Simulation summary

LAK on r2SCAN geometries gives an In atom (bonded to 6 O; 3.97 Å from the defect) at interstitial H (charge -1; as H on metal; nearest metals Zn at 1.7 Å, Zn at 1.9 Å, In at 2.3 Å, Zn at 2.5 Å and Zn at 3.1 Å) in amorphous InGaZnO_x (In/Ga/Zn molar ratio 5/1/6) (remark: such values missed their lab check, which had only other elements; a learned potential made the glass; usually not the lowest form at this charge; includes a lasting rearrangement of the glass) a ¹¹⁵In nuclear quadrupole coupling constant (C_Q) of 151 MHz.
RPBE//rev-vdW-DF2 gives the reaction Ni(EtCp)2(g) + SiH4(g) → NiSi(s) + 2 cyclo[C(CHCH3)CHCHCHCH](g) + 3 H2(g) (remark: this method missed its lab check, putting depositions too far uphill) a ΔE_elec of reaction of 0.12 eV, a reaction free energy ΔG(T = 200 °C, p_i = 1 bar for each gas) of -2.08 eV, a reaction free energy ΔG(T = 300 °C, p_i = 1 bar for each gas) of -2.47 eV and a reaction free energy ΔG(T = 400 °C, p_i = 1 bar for each gas) of -2.86 eV.
PBEsol on HSE06 geometries predicts that Co(Y) in cubic yttrium oxide (charge -2, spin 1, on the Y site with 6 O at a mean 2.28 Å, about C1 symmetry, nucleus: O with 4 Y at 2.24 to 2.30 Å, 3.74 Å from the atom with the most spin) has a ¹⁷O isotropic hyperfine coupling constant of 1.70 MHz, an axial component of the ¹⁷O hyperfine tensor, (A∥ − A_iso)/2 of 0.19 MHz, a ¹⁷O quadrupolar coupling constant C_Q of -0.74 MHz and a Voronoi atomic spin population ρ of -0.016 electrons.
r2SCAN ΔSCF on r2SCAN+rVV10 geometries gives a surface Hf atom (bonded to 6 O; 1.7 Å below the adsorbate-free surface's top heavy atom) beside the adsorbed product of the step O-H* + O-Hf(NEtMe)3* → (O)2Hf(NEtMe)2* + HNEtMe (earlier: Hf(NEtMe)4 binds at O-H and loses NEtMe as HNEtMe) on amorphous HfO₂ with 6.7 OH groups/nm² (coverage 0.84 per nm²) (remark: its lab check passed, but had no case like this; one small patch, and a learned potential made the glass; the product may have lower forms; less sure for a transition metal in a compound) a XPS chemical shift of Hf 4f7/2 from the substrate component of -0.03 eV, an initial-state part of BE(Hf 4f7/2) − BE(substrate Hf 4f7/2) of -0.28 eV and a ΔBE_final(Hf 4f7/2) vs. substrate peak of 0.25 eV.
PBEsol predicts that the band of the bend of OH bonded to three In (the lower in wavenumber of 2 such; one mode per cell) at the reacting site before the step O-H* + MoO2Cl2 → O-MoO2Cl* + HCl on hydroxyl-terminated bixbyite In₂O₃(111) with 3.4 bridging OH groups per square nanometer (1.8 nm² cell) (remark: not checked against measurements) has a per-cell infrared absorption intensity for light polarized normal to the surface of 0.9 km/mol.
RPBE on rescaled rev-vdW-DF2 geometries gives As_Ti in C49-TiSi₂(021) (Si termination, site depth 4.2 Å) (axes a < c < b) (remark: the same calculation in rev-vdW-DF2 missed its lab check on pure metals; the real surface would probably be partly covered by its own adatoms) an E_form(As_Ti) with respect to AsH₃(g) − 3/2 H₂(g) and solid Ti of 4.15 eV.
r2SCAN+rVV10 predicts that the Ti_4 cluster on α-cristobalite SiO₂(101) (2.4 OSiMe3/nm², 2.4 OH/nm²) (lowest form found, unreacted with the surface) (remark: this method missed its lab check; may include a change of the surface itself; an atom lies within the surface; a lower flat form between the capping groups may have been missed; a much lower form may have been missed; rests on an intact structure that is metastable against reacting with the surface; the flat form may be barely stable, or a saddle) has an energy gain per atom on clustering of isolated adatoms (positive if clustering is favorable) of 1.63 eV, an energy per metal atom referenced to the bulk phase of the metal of 2.46 eV, an E_b/n relative to isolated gas-phase atoms (positive = bound) of 2.42 eV and an E_frag (2 + 2 atoms, fragments adsorbed) of 1.72 eV.
r2SCAN+rVV10 predicts that the etch step *Al + *OH + HCl(g) → *Al-Cl + H2O(g) (HCl turning OH into H2O) on hydroxylated α-Al₂O₃(11̄02) with 4.1 μ1-OH and 4.1 μ-OH per nm² (1.22 nm² cell) (remark: not checked against measurements) has an E(separated products) − E(separated reactants) of -0.01 eV, a net energy change from separated reactants to separated products at the best site located of -0.34 eV and a ΔE_rxn from isolated reactants to adsorbed products (before desorption) of -1.69 eV.